{"formula": "iridium (Ir)", "sg": "Fm-3m, #225", "case": "free-standing 0.43 nm diameter [100] nanowire, 4 atoms/cell", "xc": "DFT-r2SCAN", "fraction of bulk bonds broken in the ideal cut (bond cutoff 3.27 Å) [%]": 58, "undercoordinated atom fraction (as cut, before relaxation) [%]": 100}
{"formula": "elemental ruthenium (Ru)", "sg": "P6_3/mmc, #194", "case": "free-standing 1.22 nm diameter [0001] nanowire, 37 atoms/cell", "xc": "DFT-r2SCAN", "fraction of bulk bonds broken in the ideal cut (bond cutoff 3.17 Å) [%]": 20, "undercoordinated atom fraction (as cut, before relaxation) [%]": 65}